[r²SCAN] VNbCN (space group #160): ΔEf = -0.89 eV per atom